Formula  Space group  System  Functional  Remark  Result
clean W(110) surface  -  reaction Hf(OiPr)4 → Hf(OiPr)3* + OiPr* (Hf(OiPr)4 = tetraisopropoxohafnium) at a full inhibitor layer of butanethiol (bound by BuSH → C4H9* + S* + ½ H2; 2.7 per nm²), less one molecule per cell,, 1.48 nm² surface unit cell  optB88-vdW//r2SCAN+rVV10  not checked against measurements; the inhibitors move aside, over an unknown barrier  reaction energy from the separated reactants to the adsorbed products -1.56 eV
β-Ga2O3 (C2/m) with Zr on 8.33% of the Ga sites (3.2×10²¹ cm⁻³)  -  periodic array of neutral dopants, site beside 6 O, at the undoped r2SCAN lattice, no spin-orbit coupling  r²SCAN  not checked against measurements  shift of the valence band maximum on doping, referenced to the host atomic cores -0.148 eV; spectral weight retained by the valence band edge 90 %; VBM weight on Zr 0.2 %; change in CBM energy due to doping, with the host atom cores as reference 0.121 eV; spectral weight P_Km(k) of the conduction band edge state 91 %; Zr character of the CBM 1.9 %
Rh  Fm-3m  freestanding 0.64-nm-diameter nanowire oriented along the [100] direction, 9 atoms/cell  r²SCAN  this method missed its lab check on elements' work functions; magnetic here, unlike the bulk, perhaps spuriously  WF 4.36 eV
Ti atom dissolved interstitially in amorphous Ti47N33O20  -  largest-void insertion with ionic relaxation, mean of the per-site values  r²SCAN  a learned potential made the glass  Ti Bader charge in the transition state for the lowest-barrier migration hop 1.62 e; V_B(Ti) at the TS of the lowest-E_a hop 9.8 Å^3; Ti magmom at the transition state of the easiest hop 0.3 Bohr magnetons; d_min(Ti–X), X = any atom, at the lowest-energy-barrier saddle point 1.95 Å